Calculated properties

Crystal & Space group & Case & Functional & Remark & Result \\
\hline
ZrTaN$_3$ & Pnma & (100) surface, 11.4 Å film & DFT-LDA & doubtful: it includes the strain energy of another functional's geometry & surface formation energy 1.64 J/m² \\
Zr$_5$Pb$_3$S & P6$_3$/mcm & - & r2SCAN meta-GGA & - & DOS within ~0.4 eV of E$_F$ 0.510 states/eV per atom \\